Simulation summary

PBEsol at r²SCAN's lattice gives C on O's site next to N on O's site in α-quartz SiO2 in P3221 (charge +1, C1 symmetry) a d(C–N) at the defect of 1.332 Å.